First-principles data

ωB97M-V/C-PCM//B3LYP-D4 run on hydrolytic cleavage of the Si–N bond of Si(NH2)2-NH in the cyclic silicon nitride cluster Si(NH2)2NH(SiH2NH)2 by aqueous acid (H3O⁺), with 3 extra explicit water molecules and 1 M etchant, via an associative route (remark: this method missed its lab check; probably overstates the barrier, as another protonated group would leave first; another path, with a much lower barrier, may be taken instead; ωB97M-V's Si-N barriers are far below those from measured etch rates) finished: Gibbs free energy barrier at 25 °C (largest rise from the reactants or any preceding minimum) = 67.8 kJ mol⁻¹, log10 k (Eyring, per bond, k in s⁻¹, 25 °C, 1 M etchant) = 0.9
r2SCAN meta-GGA run on anatase titanium dioxide, arsenic at an interstitial site (As(i)) (remark: this charge state isn't settled) finished: shortest As–O bond length, q = +1 = 1.83 Å
RPBE + defect scattering theory run on nickel monosilicide (Pnma, No. 62), zirconium on the nickel site (Zr(Ni)) (remark: not checked against measurements) finished: Δρ_0,avg/c in the dilute limit = 45.0 μΩ cm per at.%
r2SCAN+rVV10 run on CaHfO3 crystallized in a perovskite lattice, P21/m phase, (001) film, biaxial strain of +1%, a ≤ b in pseudocubic notation (remark: not checked against measurements) finished: a = 4.016 Å, b-axis lattice constant = 4.016 Å, lattice parameter c = 3.957 Å, volume per formula unit = 63.78 Å^3, average M–X–M angle between connected octahedra = 146.6 °, maximum lattice angle deviation from 90° = 1.9 °
rev-vdW-DF2//r2SCAN+rVV10 run on fluorinated α-phase Al2O3(0001) with 10.2 F per square nanometre, ligand transfer F* + Si(CH3)4 → CH3* + SiF(CH3)3, which hands CH3 to a top Al atom (originally bonded to 2 O and 2 F), cell area 1.37 nm² (remark: not checked against measurements; the starting site has a lower form) finished: adsorption energy before reaction (negative if bound) = -0.22 eV, energy of the separated products relative to the separated reactants = 0.03 eV, ΔE from separated reactants to adsorbed products, prior to desorption = -0.56 eV, product desorption energy = 0.59 eV
r2SCAN + transition-state theory with r2SCAN vibrations run on iridium monosilicide (Pnma, No. 62), Ir–vacancy pair on the Si sublattice (remark: this method missed its lab check on diffusion in compounds; the perfect crystal would probably distort at 0 K; a lower path may exist; the crystal distorts easily, so it may depend on the cell) finished: log10(D_defect,c / cm² s⁻¹) at 300 °C = -16.4
harmonic transition-state theory on RPBE//rev-vdW-DF2 run on the reaction NH3* + F* → NH2* + HF* on Mo(321) finished: log10 of the forward rate constant in site⁻¹ s⁻¹ at 200 °C and unit coverages = 0.8, log10 of the forward rate constant in site⁻¹ s⁻¹ at 300 °C and unit coverages = 2.8, log10 of the forward rate constant in site⁻¹ s⁻¹ at 400 °C and unit coverages = 4.2, log10 of the reverse reaction rate per site in s⁻¹ at unit coverages and 300 °C = 9.7
CCSD(T)//PBE0-D3(BJ) run on gas-phase reaction [GaI3]2 → 2 GaI3 finished: dissociation enthalpy ΔH at 298 K = 75.3 kJ mol⁻¹
RPBE on r2SCAN geometries run on Si2N2O, recoiling O atom, sinoite structure, axes c < b < a, bonded to 2 Si, 200-atom cell at 0 K, kicked along [0.31 -1 -0.4], 80° from pointing at a bonded neighbour, on a line that passes 0.8 Å from the N atom 4.1 Å ahead, one trajectory after a recoil of 13.1 eV (remark: not checked against measurements) finished: trajectory maximum of E_pot − E_pot(perfect crystal) = 9.89 eV
ωB97M-V//ωB97X-D3(BJ) run on gaseous FeBr2(CO)4⁺, cation of: dibromotetracarbonyliron finished: spin multiplicity of the lowest electronic state = 2
PBE0-D3(BJ) run on gaseous Ti(SiCl3)Cl3 finished: d_Ti-Si (central atom-ligand bond) = 2.553 Å, d_Ti-Cl (central atom-ligand bond) = 2.160 Å, IAO charge on the central Ti = 1.06 e, QTAIM atomic charge q(Ti) at the central atom = 1.83 e
ωB97X-D3(BJ) run on gaseous Ru(C2Me2)(CO)4⁺, doublet, cation of: (2-butyne)tetracarbonylruthenium finished: smallest ruthenium–carbon internuclear separation (central atom to ligand) = 1.936 Å, longest centre–ligand distance r_max(Ru–C) = 2.459 Å, smallest carbon–ruthenium–carbon angle = 91 °, widest C–Ru–C angle = 171 °, smallest C-Ru-C2Me2 angle = 87 degrees, largest C-Ru-C2Me2 angle = 163 degrees